Computed values

Formula, Space group, System, Theory, Remark, Result
TaNbC2, P-6m2, "(11-20) surface, 3.7 Å film", DFT (PBE), -, density of states within about 0.2 eV of the Fermi level 0.302 states/eV per atom
Hf₄N₃(100) surface, #139, 6.7 Å thin film, DFT (r2SCAN), -, density of states within about 0.2 eV of the Fermi level 0.515 states/eV per atom
Ti₃SeS₂(010) surface, #8, 4.9 Å thin film, DFT (r2SCAN), -, density of states within about 0.2 eV of the Fermi level 0.798 states/eV per atom
NbW2S6, Cm, -, r²SCAN+rVV10, -, density of states within about 0.2 eV of the Fermi level 0.313 states/eV per atom
Pd₄Ni₂Si₃(010) surface, #38, 21.2 Å thin film, DFT (PBE), -, density of states within about 0.2 eV of the Fermi level 0.260 states/eV per atom
WMo₂, #69, -, DFT (PBEsol), -, density of states within about 0.2 eV of the Fermi level 0.581 states/eV per atom; mean Fermi velocity 7.106 10⁵ m/s
zinc-blende InBi(110) surface, -, 19.4 Å thin film, RPBE, doubtful, density of states within about 0.2 eV of the Fermi level 0.053 states/eV per atom
FePtNi₂(110) surface, #47, 6.3 Å thin film, DFT (PBEsol), -, density of states within about 0.2 eV of the Fermi level 1.010 states/eV per atom; spin polarisation near the Fermi level -73.81 %; largest spin moment on one atom 2.964 μB
orthorhombic OsB2, Pmmn, "(100) surface, 5.7 Å film", MS2, -, density of states within about 0.2 eV of the Fermi level 0.339 states/eV per atom
Pt₃Au₂Ag(010) surface, #38, 5.5 Å thin film, DFT (PBEsol), -, density of states within about 0.2 eV of the Fermi level 0.791 states/eV per atom
L12 AuCu₃(111) surface, #221, 4.4 Å thin film, PBE+D3(BJ), doubtful, density of states within about 0.2 eV of the Fermi level 0.328 states/eV per atom
Ag, -, "(0001) film, about 7 Å thick, with indium in place of the outermost silver", DFT (PBE), doubtful, density of states within about 0.2 eV of the Fermi level 0.313 states/eV per atom
ZrMnAuIn, P4mm, "(110) surface, 4.9 Å film", DFT (PBE), -, density of states within about 0.2 eV of the Fermi level 0.792 states/eV per atom; spin polarisation near the Fermi level -37.59 %; largest spin moment on one atom 3.356 μB
CoCuAl, F-43m, "(110) surface, 9.7 Å film", DFT (PBEsol), doubtful, density of states within about 0.2 eV of the Fermi level 0.708 states/eV per atom
NiAs-type CrSb(10-10) surface, #194, 13.7 Å thin film, DFT (PBEsol), -, density of states within about 0.2 eV of the Fermi level 0.516 states/eV per atom; spin polarisation near the Fermi level 36.75 %; largest spin moment on one atom 2.978 μB
B2 CoFe(110) surface, -, 11.9 Å thin film, DFT (PBEsol), -, density of states within about 0.2 eV of the Fermi level 0.682 states/eV per atom; spin polarisation near the Fermi level -52.08 %; largest spin moment on one atom 2.832 μB
InGa, Pm-3m, "(110) surface, 7.5 Å film", DFT (PBE), -, density of states within about 0.2 eV of the Fermi level 0.469 states/eV per atom
SrCd, -, "(110) film, about 11 Å thick, with La for the outermost Sr", optB88-vdW, -, density of states within about 0.2 eV of the Fermi level 0.868 states/eV per atom
TiCuAl₂, #123, -, AM05, -, density of states within about 0.2 eV of the Fermi level 0.550 states/eV per atom; mean Fermi velocity 3.751 10⁵ m/s
Lu₂Pd₂In, -, "(100) film, thickness t ≈ 8 Å (ordered-cell indices), Hf substitution at the outermost Lu sites", DFT (LDA), doubtful, density of states within about 0.2 eV of the Fermi level 0.850 states/eV per atom
corundum-type Ti2O3, R-3c, -, DFT (PBE), doubtful, density of states within about 0.2 eV of the Fermi level 0.443 states/eV per atom
HfZrAl₆(100) surface, #107, 9.9 Å thin film, DFT (PBEsol), -, density of states within about 0.2 eV of the Fermi level 0.422 states/eV per atom
WC-type WN(11-20) surface, -, 8.6 Å thin film, DFT (PBE), -, density of states within about 0.2 eV of the Fermi level 0.519 states/eV per atom
Sn(111) surface, #225, 16.4 Å thin film, DFT (PBE), -, density of states within about 0.2 eV of the Fermi level 0.580 states/eV per atom